Mg3Sc4Ru (P4/mmm), neutral H interstitial, 32-atom cell, from the pure elements by MACE-MPA-0 (machine-learned potential) => defect formation enthalpy ΔHf -0.59 eV
Ga1 Mg1 Pd1 (P-6m2, hexagonal), neutral point defect Ga_Pd, 36-atom cell, from the pure elements by OFR2 (remark: doubtful: it includes the strain energy of another functional's geometry) => defect formation enthalpy ΔHf 1.20 eV
Cu4 Rh1 (I4/m, tetragonal), neutral point defect O_i, 30-atom cell, Rh-rich by BEEF-vdW (remark: doubtful: it includes the strain energy of another functional's geometry) => defect formation enthalpy ΔHf 1.14 eV
Cd5 Se6 Zn1 (P1, triclinic), neutral point defect V_Se (site 4 of 6), 24-atom cell, from the pure elements by WC (remark: doubtful: it includes the strain energy of another functional's geometry) => defect formation enthalpy ΔHf 2.99 eV
In7GaSb8 (Pmm2), neutral In vacancy (site 1 of 5), 32-atom cell, from the pure elements by HSE06 hybrid DFT (remark: doubtful: it includes the strain energy of another functional's geometry) => defect formation enthalpy ΔHf 3.24 eV
ScAlN2 (P2/m), neutral H interstitial, 24-atom cell, from the pure elements by HSE06 hybrid DFT (remark: doubtful: it includes the strain energy of another functional's geometry) => defect formation enthalpy ΔHf 2.36 eV
Ta2W2SSe7 (Pm), neutral Cu interstitial, 24-atom cell, from the pure elements by PET-OMat-S (machine-learned potential) (remark: doubtful: it includes the strain energy of another functional's geometry) => defect formation enthalpy ΔHf 0.35 eV
La5SnGe2 (Fmmm), neutral Sn vacancy, 32-atom cell, from the pure elements by SOGGA (remark: doubtful: it includes the strain energy of another functional's geometry) => defect formation enthalpy ΔHf 3.37 eV
Ga8 N7 P1 (Cm, monoclinic), neutral point defect V_Ga (site 5 of 6), 32-atom cell, from the pure elements by r2SCAN meta-GGA => defect formation enthalpy ΔHf 6.30 eV
Ge5 La8 Si1 (I-4, tetragonal), neutral point defect La_i, 28-atom cell, from the pure elements by GGA-PBEsol => defect formation enthalpy ΔHf 1.66 eV
Ga3 La1 Ru2 (P6/mmm, hexagonal), neutral point defect V_Ru, 36-atom cell, from the pure elements by HSE06 hybrid DFT (remark: doubtful: it includes the strain energy of another functional's geometry) => defect formation enthalpy ΔHf 0.60 eV
Ge1 Rh2 Si1 Zn4 (P-6m2, hexagonal), neutral point defect V_Rh (next to 3 Ge and 8 Zn), 32-atom cell, from the pure elements by PET-OMat-S (machine-learned potential) => defect formation enthalpy ΔHf 2.10 eV
Cd1 Ge1 O4 Zn1 (Cm, monoclinic), neutral point defect V_Cd (5-fold site), 28-atom cell, from the pure elements by vdW-DF-C09 (remark: doubtful: it includes the strain energy of another functional's geometry) => defect formation enthalpy ΔHf 4.64 eV
Co1 O4 Sn1 Zn1 (Imma, orthorhombic), neutral point defect V_Zn, 28-atom cell, from the pure elements by r²SCAN+rVV10 => defect formation enthalpy ΔHf 4.02 eV
Pb8S3SeTe4 (R-3m), neutral Te vacancy (site 1 of 2), 32-atom cell, from the pure elements by MACE-MPA-0 (machine-learned potential) => defect formation enthalpy ΔHf 1.79 eV
chalcopyrite AgAlS2, neutral point defect V_Ag, 40-atom cell, from the pure elements by DFT-LDA (remark: doubtful: it includes the strain energy of another functional's geometry) => defect formation enthalpy ΔHf 1.34 eV
La1 Ni4 Pd1 (Cmmm, orthorhombic), neutral point defect V_Ni (11-fold site), 36-atom cell, from the pure elements by r2SCAN meta-GGA => defect formation enthalpy ΔHf 0.78 eV
Hf2ZrTiTe8, neutral Hf vacancy in a sheet, 36-atom cell, from the pure elements by r²SCAN+SOC (remark: doubtful: it includes the strain energy of another functional's geometry) => defect formation enthalpy ΔHf 4.75 eV
Al1 Si2 Y1 (P-3m1, trigonal), neutral point defect V_Si (4-fold site), 32-atom cell, from the pure elements by HSE06 hybrid DFT (remark: doubtful: it includes the strain energy of another functional's geometry) => defect formation enthalpy ΔHf 1.60 eV
S1 Te7 W4 (Cm, monoclinic), neutral point defect Te_W (site 3 of 4), 24-atom cell, from the pure elements by r²SCAN+rVV10 => defect formation enthalpy ΔHf 3.26 eV
Cl6 Li1 Na2 Tl1 (R3, rhombohedral), neutral point defect V_Tl, 40-atom cell, from the pure elements by GGA-PBEsol => defect formation enthalpy ΔHf 5.48 eV
Sb3 Sc1 Se6 (P1, triclinic), neutral point defect V_Se (site 2 of 6), 30-atom cell, from the pure elements by rVV10 => defect formation enthalpy ΔHf 1.77 eV
Mo1 N2 Zr1 (P31m, trigonal), neutral point defect Zr_Mo (6-fold site), 36-atom cell, from the pure elements by HSE06 hybrid DFT (remark: doubtful: it includes the strain energy of another functional's geometry) => defect formation enthalpy ΔHf -2.70 eV
As2 Cr2 Sr1 (I4/mmm, tetragonal), neutral point defect Cr_As, 25-atom cell, from the pure elements by r2SCAN meta-GGA (remark: not the ground state; doubtful: it includes the strain energy of another functional's geometry) => defect formation enthalpy ΔHf 3.13 eV